Calculated properties

substitutional Cu on Ta sites at the (112̄1) twin boundary of WC-type TaN, 1 solute atom per 0.66 nm² | r2SCAN (remark: not checked against measurements) | segregation energy from a substitutional site in bulk TaN (negative if bound) (most stable site) -1.50 eV